[LDA] trigonal iridium ditelluride, +3% biaxial strain in the (0001) plane: density of states within about 0.2 eV of the Fermi energy = 0.628 states/eV per atom, mean carrier speed at the Fermi energy = 5.468 10⁵ m/s
[r²SCAN] silver aluminum oxide in R3m, at 4.5 GPa: hole effective mass (harmonic mean over directions) = 1.329 m₀
[GFN1-xTB (tight binding)] ZrSi5N8 in Pm, -2.4% biaxial strain in the (100) plane, other dimensions held: strain energy = 15.76 meV per atom, average in-plane stress (tensile positive) = -8.932 GPa
[PBEsol] In2Ga3AlP6 in Cm, +1.6% biaxial strain in the (100) plane, other dimensions held: mean nearest-neighbour distance = 2.407 Å, shortest P–neighbor distance in the first coordination shell = 2.338 Å, maximum first-shell bond length around phosphorus = 2.564 Å
[PBE] AlB3N4 in Imm2 (remark: doubtful: it includes the strain energy of another functional's geometry): heat of formation = -0.97 eV per atom
[PBE] ordered MgS0.5Se0.5 in P4/mmm, -1.5% uniaxial strain along [110]: electron effective mass m* = 0.31 m₀
[r²SCAN] NaLiTa2O6 in Amm2: theoretical band gap = 3.01 eV
[PBE+U] Rb2Fe3SnF12 in R-3m: net magnetic moment μ = 0.22 μ_B/atom